* chromium iridium boride Cr₃IrB₃ (No. 63): r2SCAN resistivity times mean free path along worst axis 247 ×10⁻¹⁶ Ω m²
* zinc scandium sulfide ZnSc₆S₅ (No. 12): r2SCAN resistivity times mean free path along worst axis 25.0 ×10⁻¹⁶ Ω m²